Computed values

r2SCAN+U predicts that Fe(PO4)F (#15) (remark: without LO-TO splitting) has a maximum zone-center phonon frequency (no LO-TO splitting) of 1020 1/cm.
r2SCAN+rVV10 predicts that ThOTe (thorium oxytelluride) (#129) (remark: without LO-TO splitting) has a maximum zone-center phonon frequency (no LO-TO splitting) of 409 1/cm.
r2SCAN+rVV10 predicts that SnTaF7 (#11) (remark: has imaginary modes; without LO-TO splitting) has a maximum zone-center phonon frequency (no LO-TO splitting) of 669 1/cm.
r2SCAN+rVV10 gives LaAuS2 (#58) (remark: without LO-TO splitting) a maximum zone-center phonon frequency (no LO-TO splitting) of 341 1/cm.
r2SCAN+rVV10 gives Rb2PbPuSe4 (#10) (remark: without LO-TO splitting) a maximum zone-center phonon frequency (no LO-TO splitting) of 160 1/cm.
r2SCAN+U predicts that CaAg2CoF6 (#14) (remark: without LO-TO splitting) has a maximum zone-center phonon frequency (no LO-TO splitting) of 463 1/cm.
r2SCAN gives La3O4Br (#63) (remark: without LO-TO splitting) a maximum zone-center phonon frequency (no LO-TO splitting) of 526 1/cm.
r2SCAN predicts that Sr3CuIrO6 (#15) (remark: without LO-TO splitting) has a maximum zone-center phonon frequency (no LO-TO splitting) of 630 1/cm.